First-principles data

Formula  Space group  Case  experiment  Method  Remark  Result
Co3Pd  Pmmn  -  -  HSE06  -  density of electronic states g(E) within roughly 0.2 eV on either side of the Fermi level 0.335 states/eV per atom; spin polarization near E<sub>F</sub> -49.24 %; maximum atom-resolved spin moment 2.182 μB
Zr<sub>3</sub>HfCa<sub>4</sub>S<sub>12</sub>  #6  -  -  v2-sregTM  -  harmonic average of the effective mass of holes over crystal directions 0.772 m_e
Ga<sub>2</sub>ZnPd<sub>4</sub>Sc  #123  ordering with P4/mmm symmetry, 67% of pairs unlike  -  PBEsol+DMFT  -  largest lasting magnetic moment of any d shell in the paramagnetic regime 0.007 μB; max. d-shell μ<sub>inst</sub> 0.692 μB; effective mass enhancement 1.010
BiVF6  R-3  on the lattice of BiCrF6  -  HSE06  -  magnetic moment 0.25 μ_B/atom
PbVF6  R-3m  -  -  HSE06  -  D<sub>calc</sub> 5.800 g cm⁻³; average nearest-neighbour interatomic distance 1.949 Å; a 7.256 Å; length of lattice vector c 7.011 Å; mean bond length between the Pb site and its 12 nearest neighbours 2.771 Å
NbLiO<sub>3</sub>  #160  -  NbLiO3 (R3c): shear modulus = 68 GPa, Young's modulus = 170 GPa  r2SCAN  -  G<sub>H</sub> 27.88 GPa; E<sub>VRH</sub> 78.33 GPa; C<sub>11</sub> 240.3 GPa; C<sub>12</sub> 124.2 GPa; C<sub>13</sub> 80.96 GPa
K4ZnAsP  R3m  -  -  PBEsol  -  effective mass of electrons 0.25 m_e
Mg3Cd3Se4Te2  P3m1  -  -  r2SCAN  -  Θ<sub>D</sub> (elastic) 198.9 K
AlAuSe<sub>2</sub>  #122  -  -  PBEsol  -  ΔH<sub>f</sub> -0.43 eV per atom
ordered CdS<sub>0.25</sub>Se<sub>0.75</sub>  #25  -  -  TASK  -  computed band gap E<sub>g</sub> 2.05 eV
PtNbSe<sub>2</sub>Te<sub>2</sub>  -  free-standing 2D crystal  -  r2SCAN  doubtful  E<sub>vac</sub> − E<sub>F</sub> 4.44 eV
Hg<sub>2</sub>Na<sub>2</sub>AsP  #115  -  -  r2SCAN  -  ΔH<sub>f</sub> -0.27 eV per atom